r2SCAN+rVV10 run on a free-standing (0001) film of 6 cation layers cut from wurtzite (P63mc) GaN, 2×2 cell, with 2 × (NH2⁻ added on the positive face and H⁺ added on the negative face) per 35 Å² cell (remark: not checked against measurements) finished: cation layer 1–2 spacing change vs. bulk (layer 1 at the positive polar face) = -0.5 %, cation layer 2–3 spacing change vs. bulk (layer 1 at the positive polar face) = -0.3 %, cation layer 3–4 spacing change vs. bulk (layer 1 at the positive polar face) = -0.6 %, cation layer 4–5 spacing change vs. bulk (layer 1 at the positive polar face) = -0.6 %, cation layer 5–6 spacing change vs. bulk (layer 1 at the positive polar face) = -0.4 %
r2SCAN meta-GGA run on In-Ga-Zn oxide (amorphous, 3:2:1 metal atomic ratio), In atom (bonded to 5 O; 3.04 Å from the defect) at interstitial H (charge +1; as a hydroxyl; nearest metals In at 2.6 Å, In at 2.6 Å, Ga at 2.6 Å, Ga at 2.7 Å and In at 3.0 Å) (remark: such values missed their lab check, which had only other elements; a learned potential made the glass) finished: QCC C_Q for In-115 = 232 MHz, EFG tensor asymmetry = 0.78
HISS run on 4H-carborundum [P63mc, no. 186], As at the Si position complexed with Sc at the Si position, Si_h–Si_k site pair, M(q = +1) = 1 μ_B, M(q = 0) = 0 μ_B finished: generalised configuration coordinate offset ΔQ between the +1 and 0 charge states = 1.09 amu^½ Å, largest single-atom relaxation between charge states +1 and 0 = 0.13 Å
HSE06 hybrid DFT run on diamond cubic elemental silicon, substitutional Ga impurity complexed with a Mn interstitial, charge +1, spin 5/2, about C3v symmetry, nucleus: Si with 4 Si at 2.36 to 2.42 Å and 1 Mn at 2.82 Å, 2.82 Å from the atom with the most spin, mean of 3 alike (remark: the isotropic part lacks core polarization) finished: weakest principal silicon-29 hyperfine coupling = -3.28 MHz, intermediate-magnitude principal value of the ²⁹Si hyperfine tensor = -4.16 MHz, largest-magnitude principal value of the ²⁹Si hyperfine tensor = -6.16 MHz
r2SCAN meta-GGA run on magnesium metal (Mg) [P63/mmc, no. 194], (10-10) surface, 16.5 Å thick slab, relaxed (1×1) surface, cleaved between atomic layers 1.83 Å apart, Mg atom 0.76 Å below the topmost atom finished: outward relaxation relative to the bulk-terminated position = 0.09 Å, magnitude of the lateral shift from the unrelaxed bulk position = 0.00 Å, nearest-neighbor Mg-Mg distance = 3.117 Å
PBEsol ΔSCF on r2SCAN geometries run on Ru(0001)/a-SiO2/Ru(0001) (+1.1 O/nm²), O atom (bonded to 1 Si at 1.60 Å and 1 Ti at 1.82 Å with an angle of 155°; bonded to the added Ti; 3.8 Å into the amorphous SiO2 from the electrode's outer plane) at Ti on Si's site (2.6 Å into the amorphous SiO2 from the electrode's outer plane) in a stack (remark: atoms' shifts narrowly missed their lab check; one small model of the interface; the shift's zero is unsure by a few tenths of an eV) finished: O 1s binding energy shift with respect to the average in defect-free amorphous SiO2 at 3–5.5 Å from the metal = -1.39 eV, O 1s core-level shift in the initial-state approximation, referenced to the average over sites 3–5.5 Å from the metal in defect-free a-SiO2 = -0.59 eV, O 1s ΔBE, final-state part (ref. mean line 3–5.5 Å from the metal in defect-free a-SiO2) = -0.80 eV
DFT (PBEsol) run on a-SiO2 terminated by OH at an areal density of 4.1 nm⁻², band of the bend of OH bonded to Si (mixed with the motion of the slab's own bonds; the 3rd highest in wavenumber of 3 such; one mode per cell) at the reacting site before the step O-H* + SiMe2(NMe2)2 → O-SiMe(NMe2)2* + CH4, computational cell 1.5 nm² in area (remark: not checked against measurements; one small patch, and a learned potential made the glass; less sure, as it couples to atoms that were held; rough, from few k-points) finished: in-plane infrared intensity I_x + I_y per cell = 360 km/mol
ωB97M-V/C-PCM//B3LYP-D4 run on cleavage by HF with HCl of the Si–O bond of Si(NH2)2(OH)–OSiH3, a silicon oxynitride cluster, in aqueous medium, with 3 extra water molecules treated explicitly, 1 mol L⁻¹ preassembled etchant, via an associative pathway (remark: this method missed its lab check) finished: ΔG (separated reactants → TS4, Si–O bond forms, T = 25 °C) = -92.0 kJ/mol, G(INT4, adduct) − G(separated reactants) at 25 °C = -112.2 kJ/mol, Gibbs free energy of the fifth intermediate (adduct) relative to the separated reactants at 25 °C = -95.1 kJ/mol, Gibbs energy at 25 °C of the sixth reaction intermediate (adduct) minus that of the separated reactants = -85.7 kJ/mol, Gibbs free energy of TS7 relative to separated reactants (Si–O cleavage, 25 °C) = -80.6 kJ/mol, Gibbs free energy change from the separated reactants to the product complex at 25 °C = -110.7 kJ/mol
PBE0-D3(BJ)/SMD//B3LYP-D4 with no outer waters run on the aqueous equilibrium [V(H2O)6]³⁺ + C2H4NO2⁻ ⇌ [V(C2H5NO2)(OH)(H2O)4]²⁺ + H2O, ligand, in any protonation state: glycinate (remark: the same calculation in ωB97M-V/SMD missed its lab check; the method's mean absolute error on like measurements is 10.0 log units) finished: log stability constant (log₁₀ K) at 25 °C = 24.1
DD-PBE0 on HSE06 geometries run on Si2N2O [Cmc21], Ni on Si's site, charge -2, spin 1, about C1 symmetry finished: net unpaired spin on all nitrogen atoms combined = 0.15 electrons, net unpaired spin on all nickel atoms combined = 1.77 electrons, net unpaired spin on all oxygen atoms combined = 0.05 electrons, net unpaired spin on all silicon atoms combined = 0.03 electrons
r2SCAN-D4/SMD//B3LYP-D4 with 12 explicit outer waters run on reaction [Ge(H2O)4]²⁺ + C3H2O4²⁻ ⇌ [Ge(C3H2O4)(H2O)] + 3 H2O in aqueous solution, ligand, in any protonation state: malonate (remark: the same calculation in ωB97M-V/SMD missed its lab check; the method's mean absolute error on like measurements is 2.9 log units) finished: log stability constant (log₁₀ K) at 25 °C = 10.1
ωB97X-D3(BJ) run on product complex (PC) for the ligand exchange AlH(CH3)2(g) + TiCl4(g) → AlH(CH3)Cl(g) + Ti(CH3)Cl3(g), spin singlet finished: scissile Al–C bond distance = 3.76 Å, Mayer bond order (MBO) of the Al–C bond cleaved during the reaction = 0.00, scissile Ti–Cl bond distance = 2.72 Å, Mayer bond order (MBO) of the Ti–Cl bond cleaved during the reaction = 0.35, aluminum–chlorine distance for the bond that the reaction forms = 2.17 Å, bond order (Mayer) of the Al–Cl bond formed on going from reactants to products = 0.89
harmonic transition-state theory on rev-vdW-DF2 run on dissociation of adsorbed Si(CH3)3(N(C(CH3)(NCH3))(CH3)) into adsorbed Si(CH3)2(N(C(CH3)(NCH3))(CH3)) and adsorbed CH3 on Ni(111) (remark: this method missed its lab check on barriers) finished: log10(k_f/s⁻¹) at 200 °C = 4.1, log10(k_f/s⁻¹) at 300 °C = 5.6, log10(k_f/s⁻¹) at 400 °C = 6.6, common logarithm of the rate constant of the back reaction in s⁻¹ per site, at 300 °C and unit coverages = -2.5, log10 of the probability of reaction per surface impingement from the gas at 300 °C = -3.2
B3LYP-D4/C-PCM run on first intermediate in the aqueous cleavage of the Ge-O bond of Ge(OGeH3)2(OH)-OGeH3 (a cluster model of GeO2) by acid hydrolysis with H3O⁺, 3 further explicit waters, etchant at 1 mol/L, associative path; at this point: adduct finished: Ge–O distance to the leaving group = 1.957 Å
r2SCAN+rVV10 run on vacancy-compensated Sr-doped HfO2 in the antipolar Pbca structure, 6.25% Sr on cation sites, 3.12% V_O on O sites, -2% biaxial strain relative to the polar phase's (001) plane, lowest-energy orientation for this phase, one Hf30Sr2O62 SQS cell finished: average QTAIM atomic charge of Sr = 1.60 e, average QTAIM atomic charge of Hf = 2.72 e, average QTAIM atomic charge of O = -1.37 e
PBEsol on r2SCAN geometries run on bare Ru(0001), one impact of a neutral 5 eV Cl atom, incident along the normal, on a line that passes 0.77 Å from Ru at the top and 1.30 Å from Ru 2.0 Å below the top, slab at 0 K, at the moment of the greatest force on the projectile (remark: not checked against measurements; one trajectory, not a mean) finished: potential energy V (zero for the slab at rest with the projectile far away) = 1.30 eV
RPBE run on single Au adatom at a type-A step edge (square microfacet) of Hf(0001) (remark: the slab's magnetism may be an artefact) finished: relative energy of the lower-edge step site (terrace = 0) = -0.226 eV
rev-vdW-DF2//r2SCAN+rVV10 run on H-passivated Ge(100)-(2×1), each dimer atom bonded to one H, reaction Ge-H* + ZrCp(NMe2)3 → Ge-NMe2* + ZrH(C5H5)(NMe2)2 (ligand's swap with surface hydrogen), slab model with a 1.28 nm² lateral cell (remark: not checked against measurements) finished: precursor-state adsorption energy before reaction (negative = bound) = -0.60 eV, reaction energy from separated reactants to separated products = 0.71 eV, energy change from separated reactants to products still adsorbed on the surface = 0.28 eV, desorption energy of the gaseous product = 0.44 eV
harmonic transition-state theory on rev-vdW-DF2 run on N2H4* → NH2NH* + H* on Mo(321) precovered with 9.0 CO/nm², slab area 1.11 × 10⁻¹⁴ cm² per cell (remark: this method missed its lab check on clean surfaces' barriers; the layer has a lower arrangement that the search missed; counts from the reactant's rearranged layer; the search may have missed a lower arrangement of the layer; any barrier to entering the layer is left out) finished: log10 of the reactive sticking coefficient at 300 °C, neglecting site blocking by the layer = 0.0
TASK on r2SCAN geometries run on CdTe (F-43m) with N replacing 3.12% of the Te atoms (4.5×10²⁰ cm⁻³), neutral dopants in a periodic supercell, lattice constants fixed at the undoped r2SCAN+rVV10 values, without SOC (remark: the same calculation in HSE06 missed its lab check) finished: calculated shift in bandgap energy from the undoped to the doped crystal (host-like band edges) = -0.260 eV
PBE0-D3(BJ)//ωB97X-D3(BJ) run on the reactant complex of the gas-phase ligand exchange RhH2Cl + BH3 → RhH3 + BH2Cl, singlet (remark: not checked against measurements) finished: relative enthalpy at 298 K (vs. separated reactants) = -185.2 kJ/mol
r2SCAN meta-GGA run on w-aluminium nitride, C at the N position complexed with C at the N position, charge +3, Cs symmetry, local vibrational mode: the only one, mainly a stretch of C-C finished: Δω_harm (¹²C→¹³C at both defect C atoms) = -56.0 cm⁻¹
rev-vdW-DF2 run on Mn on W's site beside O on Se's site in free-standing monolayer 2H-WSe2 (remark: its spin or shape changed in this method; not checked against measurements) finished: association energy (neutral pair from neutral constituents, > 0 is attractive) = -0.08 eV
r2SCAN+rVV10 run on amorphous Zn2SiO4, reaction Si-O + HCl → Si-Cl + H-O of one molecule with one Si-O bond, at one 1.63 Å bond picked for a low transition state, with the attacked Si bonded to 4 O, and the leaving O to 1 Si and 2 Zn at angles of 98° and 110° to the bond (remark: this method missed its lab check on reaction energies; a learned potential made the glass; other bonds change too; the search is unsure in glasses with a metal; the molecule splits at another bond first) finished: reaction Gibbs energy at 25 °C and 1 bar partial pressure of each gas = 1.99 eV, reaction Gibbs energy at 400 °C and 1 bar partial pressure of each gas = 2.58 eV, reaction Gibbs energy at 900 °C and 1 bar partial pressure of each gas = 3.34 eV
r2SCAN with half a core hole run on amorphous In-Ga-Zn oxide (In:Ga:Zn = 1:3:2), O atom (neighbours Ga at 1.80 Å (which has 5 O), Zn at 2.00 Å (5 O), In at 2.12 Å (5 O); 3.04 Å from the defect) at an O vacancy (charge +2; the missing O was bonded to 2 Ga and 1 Zn; nearest metals Ga at 1.9 Å, Zn at 2.1 Å, Ga at 2.6 Å, Ga at 3.2 Å and Zn at 3.3 Å), 1 eV broadening, energy scale calibrated to ZnO's measured peak (remark: such values missed their lab check; a learned potential made the glass) finished: photon energy at which the O K-edge absorption cross section first reaches 0.25 Mb = 531.46 eV, absorption-weighted mean photon energy ⟨E⟩ at the O K edge from 528 to 548 eV = 538.64 eV, photon energy of the 1st of 2 absorption maxima at the oxygen K edge = 535.5 eV, energy of the 2nd of 2 maxima in the oxygen K-edge X-ray absorption spectrum = 539.6 eV
binary-encounter-Bethe (BEB) theory on G0W0 levels//ωB97X-D3(BJ) run on gaseous GeHI2, name: diiodogermyl radical (remark: not checked against measurements) finished: total electron ionization cross section at 10 eV = 0.264 Å², total electron ionization cross section at 12 eV = 1.96 Å², total electron ionization cross section at 15 eV = 5.12 Å², total electron ionization cross section at 20 eV = 9.08 Å², total electron ionization cross section at 30 eV = 13.5 Å², total electron ionization cross section at 50 eV = 15.6 Å²
HSE06 hybrid DFT run on Al2O3/Al0.25Ga0.75N(0001) with N_O near the interface, Al2O3/Al0.25Ga0.75N interface #2 (N-polar, (000-1)), 1.7 Å on the amorphous Al2O3 side, bonded to 3 Al (remark: one site in one model; one charge is only metastable; the glass itself may hold the carrier; a lower electronic state wasn't relaxed; includes a wider rearrangement of the stack; not converged with the cell's size; this method missed its lab check) finished: (+3/+2) charge transition level above the VBM of Al0.25Ga0.75N = -0.02 eV, E_C − E_t (+3/+2, Al0.25Ga0.75N) = 3.74 eV, E(+3/+2) − E_V, with E_V of amorphous Al2O3 = 0.87 eV, E_CBM(a-Al2O3) − ε(+3/+2) = 4.57 eV
r2SCAN meta-GGA run on near-interface Ge dangling bond backed by three Ge, GeO2 on Ge(110), 0.7 Å from interface 2 on the Ge side (remark: one site in one model; the same calculation in HSE06 failed its lab check on Si and SiC) finished: effective correlation energy U_eff at charge state 0 = 0.35 eV
HSE06 on r2SCAN+rVV10 geometries run on Se-substituted polar orthorhombic Hf0.5Zr0.5O2 (Pca2_1) with Se on 3.12% of the anion sites, stress-free, one Hf16Zr16O62Se2 SQS, homogeneous ferroelectric reversal along the tetragonal-mediated path (remark: the tetragonal structure is distorted) finished: calculated bandgap (at the transition state) = 3.4 eV
PBEsol on HSE06 geometries run on monoclinic ZrO2 [P21/c], Ca on Zr's site next to Ta on Zr's site, charge -2, spin 1/2, about C1 symmetry, nucleus: Zr with 7 O at 2.07 to 2.27 Å, 3.46 Å from the atom with the most spin (remark: hardly checked against measurements for such a metal; the isotropic part lacks core polarization) finished: Zr-91 spin-dipolar hyperfine constant A_dip (A∥ = A_iso + 2A_dip) = -1.10 MHz
PBEsol at r2SCAN's lattice run on beta-gallia [C2/m, no. 12], Be at the Ga position complexed with Sn at the Ga position, charge 0, at a 4-fold site of Ga and a 6-fold site of Ga, Cs symmetry finished: average distance between the defect Be atom and 3 neighboring O atoms = 1.647 Å
r2SCAN ΔSCF run on zincblende SiGe, Ga at the Si position complexed with an O interstitial, an ordered alloy, charge -1, atom: O with 1 Si at 1.61 Å and 1 Ge at 1.82 Å, part of the defect (remark: such values missed their lab check; one k-point can split like atoms by about 0.3 eV) finished: ΔE_B(O 1s) relative to O_i (q = 0) = -0.38 eV, initial-state O 1s binding-energy shift with respect to the O interstitial with charge 0 = -0.32 eV, final-state relaxation contribution to the O 1s BE shift (reference: O interstitial at charge 0) = -0.06 eV